DFT results

RuRh3 (R-3m) / GGA-PBEsol / compression modulus: 309 GPa
Pb5Bi2Te8 (C2/m) / r²SCAN+rVV10 / compression modulus: 42 GPa
ZrWO4 (C2/m) / r²SCAN+U / compression modulus: 231 GPa
patronite VS4 (C2/c) / r²SCAN+rVV10 / compression modulus: 22 GPa